- amorphous InGaZnO_x (In/Ga/Zn molar ratio 2/1/3), Zn atom (neighbours O at 1.94, 1.99 and 2.01 Å; H at 1.70 Å; nearest metal Zn at 2.90 Å; 1.7 Å from the defect) at interstitial H (charge 0; as H on metal; nearest metals Zn at 1.7 Å, Zn at 1.7 Å, Zn at 2.6 Å, Zn at 2.8 Å and Zn at 3.1 Å): HSE06 on r2SCAN geometries (remark: a learned potential made the glass; the isotropic part lacks core polarization; this form is never the stable one in HSE06) ⁶⁷Zn isotropic hf coupling -46.2 MHz, smallest-magnitude principal value of the ⁶⁷Zn hyperfine tensor -31.4 MHz, intermediate-magnitude principal value of the ⁶⁷Zn hyperfine tensor -48.2 MHz, largest-magnitude ⁶⁷Zn A-tensor principal component -59.0 MHz
- amorphous In-Zn oxide (In:Zn = 2:1), Zn atom (neighbours O at 2.04, 2.10, 2.14 and 2.16 Å; H at 1.70 Å; nearest metal Zn at 2.76 Å; 1.7 Å from the defect) at an O vacancy holding one H (charge 0; as H on metal; the missing O was bonded to 2 In and 1 Zn; nearest metals In at 2.0 Å, In at 2.0 Å, Zn at 3.0 Å, Zn at 3.3 Å and In at 3.7 Å): LAK on r2SCAN geometries (remark: not checked against measurements; a learned potential made the glass; it may ionize in a larger cell; the isotropic part lacks core polarization; this form is never the stable one in HSE06) ⁶⁷Zn isotropic hf coupling 18.4 MHz, smallest-magnitude principal value of the ⁶⁷Zn hyperfine tensor 16.9 MHz, intermediate-magnitude principal value of the ⁶⁷Zn hyperfine tensor 17.3 MHz, largest-magnitude ⁶⁷Zn A-tensor principal component 20.9 MHz
- amorphous indium-zinc oxide (1:5 In:Zn), Zn atom (neighbours O at 1.86, 1.90 and 1.95 Å; nearest metal Zn at 2.68 Å; 2.42 Å from the defect) at an O vacancy (charge +1; the missing O was bonded to 1 In and 3 Zn; nearest metals Zn at 2.0 Å, In at 2.0 Å, Zn at 2.3 Å, Zn at 2.4 Å and Zn at 3.6 Å): r2SCAN (remark: not checked against measurements; a learned potential made the glass; the isotropic part lacks core polarization; this form is never the stable one in HSE06) ⁶⁷Zn isotropic hf coupling 10.6 MHz, smallest-magnitude principal value of the ⁶⁷Zn hyperfine tensor 7.2 MHz, intermediate-magnitude principal value of the ⁶⁷Zn hyperfine tensor 9.1 MHz, largest-magnitude ⁶⁷Zn A-tensor principal component 15.5 MHz
- amorphous gallium-zinc oxide (1:5 Ga:Zn), Zn atom (neighbours O at 1.97, 1.98, 2.01 and 2.02 Å; nearest metal Zn at 3.03 Å; 2.3 Å from the defect) at an O vacancy holding two H (charge +1; as two H on metals; the missing O was bonded to 2 Ga and 1 Zn; nearest metals Ga at 1.7 Å, Zn at 1.8 Å, Ga at 2.9 Å, Zn at 3.5 Å and Zn at 3.5 Å): LAK on r2SCAN geometries (remark: a learned potential made the glass; the isotropic part lacks core polarization; this form is never the stable one in HSE06) ⁶⁷Zn isotropic hf coupling -14.5 MHz, smallest-magnitude principal value of the ⁶⁷Zn hyperfine tensor -12.2 MHz, intermediate-magnitude principal value of the ⁶⁷Zn hyperfine tensor -15.2 MHz, largest-magnitude ⁶⁷Zn A-tensor principal component -16.2 MHz
- amorphous Ga-Zn oxide (Ga:Zn = 1:1), Zn atom (neighbours O at 1.88, 1.94 and 1.95 Å; nearest metal Zn at 2.82 Å; 2.14 Å from the defect) at an O vacancy (charge +1; the missing O was bonded to 4 Zn; nearest metals Zn at 1.9 Å, Zn at 1.9 Å, Zn at 2.1 Å, Zn at 2.8 Å and Ga at 3.3 Å): LAK on r2SCAN geometries (remark: not checked against measurements; a learned potential made the glass; the isotropic part lacks core polarization; this form is never the stable one in HSE06) ⁶⁷Zn isotropic hf coupling 10.0 MHz, smallest-magnitude principal value of the ⁶⁷Zn hyperfine tensor 6.1 MHz, intermediate-magnitude principal value of the ⁶⁷Zn hyperfine tensor 9.4 MHz, largest-magnitude ⁶⁷Zn A-tensor principal component 14.5 MHz
- amorphous gallium-zinc oxide (1:2 Ga:Zn), Zn atom (neighbours O at 1.93, 1.93, 2.02 and 2.06 Å; nearest metal Ga at 2.85 Å; 5.6 Å from the defect) at an O vacancy (charge +1; the missing O was bonded to 1 Ga and 3 Zn; nearest metals Ga at 1.6 Å, Zn at 2.3 Å, Zn at 2.4 Å, Zn at 2.5 Å and Ga at 3.5 Å): LAK on r2SCAN geometries (remark: not checked against measurements; a learned potential made the glass; the isotropic part lacks core polarization; this form is never the stable one in HSE06) ⁶⁷Zn isotropic hf coupling 8.0 MHz, smallest-magnitude principal value of the ⁶⁷Zn hyperfine tensor 7.4 MHz, intermediate-magnitude principal value of the ⁶⁷Zn hyperfine tensor 7.6 MHz, largest-magnitude ⁶⁷Zn A-tensor principal component 9.0 MHz
- non-crystalline InGaZnO4, Zn atom (neighbours O at 1.91, 2.10, 2.13, 2.16 and 2.18 Å; nearest metal Ga at 2.81 Å; 2.59 Å from the defect) at interstitial H (charge 0; as H on metal; nearest metals Zn at 2.0 Å, Ga at 2.3 Å, Ga at 2.5 Å, Zn at 2.6 Å and Zn at 2.7 Å): LAK on r2SCAN geometries (remark: a learned potential made the glass; the structure isn't a minimum in HSE06; the isotropic part lacks core polarization; this form is never the stable one in HSE06) ⁶⁷Zn isotropic hf coupling -9.2 MHz, smallest-magnitude principal value of the ⁶⁷Zn hyperfine tensor -8.6 MHz, intermediate-magnitude principal value of the ⁶⁷Zn hyperfine tensor -9.1 MHz, largest-magnitude ⁶⁷Zn A-tensor principal component -9.9 MHz
- amorphous InGaZnO_x (In/Ga/Zn molar ratio 5/1/6), Zn atom (neighbours O at 1.95, 1.96 and 1.97 Å; H at 1.75 and 1.85 Å; nearest metal Zn at 3.01 Å; 1.75 Å from the defect) at an O vacancy holding two H (charge +1; as two H on metals; the missing O was bonded to 4 Zn; nearest metals Zn at 1.8 Å, Zn at 1.9 Å, Zn at 1.9 Å, Zn at 2.1 Å and Ga at 3.5 Å): HSE06 on r2SCAN geometries (remark: a learned potential made the glass; the structure isn't a minimum in HSE06; the isotropic part lacks core polarization; this form is never the stable one in HSE06) ⁶⁷Zn isotropic hf coupling -49.4 MHz, smallest-magnitude principal value of the ⁶⁷Zn hyperfine tensor -34.4 MHz, intermediate-magnitude principal value of the ⁶⁷Zn hyperfine tensor -55.0 MHz, largest-magnitude ⁶⁷Zn A-tensor principal component -58.9 MHz